Task: estimate the r²SCAN result for In5Sb3S3 (space group Pmm2, no. 25) (in the In5Sb3Se3 lattice).
Answer: lowest Γ-point phonon frequency excluding acoustic modes (imaginary reported as negative) 29.63 cm^-1

Q: What does r²SCAN give for NbSi5C4Ge2 (space group P3m1)?
A: The volume is 13.7 A^3/atom.

Q: What does N12 give for ZnTe (space group R3m, no. 160)?
A: The calculated VBM–CBM gap is 1.24 eV.
When ZnTe (phase not stated) is measured, the band gap is 2.26 eV (300 K, direct; zincblende and wurtzite not distinguished).

Task: estimate the r2SCAN+rVV10 result for TaCr2C2N (space group Amm2, no. 38).
Answer: DOS near EF (about ±0.4 eV) 0.324 states/eV per atom

Q: What does vdW-DF-C09 give for SrLaAg2Ga2 (space group P-3m1) (+2.4% uniaxial strain along [11-20], other dimensions held) (remark: doubtful: it relaxed to a cell whose proportions differ from the given one's by over 8%)?
A: The DOS near EF (about ±0.2 eV) is 0.793 states/eV per atom, the strain energy is 4.500 meV/atom and the uniaxial tensile stress (negative in compression) is 2.459 GPa.

Task: estimate the LDA result for Cd5SSe2Te2 (space group R3m, no. 160).
Answer: volume 22.9 A^3/atom

Task: estimate the r²SCAN result for Li7O2I3 (space group I4/mmm, no. 139).
Answer: lowest Γ-point phonon frequency excluding acoustic modes (imaginary reported as negative) 49.40 cm^-1, one-third of the trace of the high-frequency dielectric tensor 3.753 and mean long-wavelength refractive index 1.937

Q: What does MACE-MPA-0 (machine-learned potential) give for TiMoCo2 (space group Cmmm, no. 65)?
A: The bulk modulus B is 202 GPa.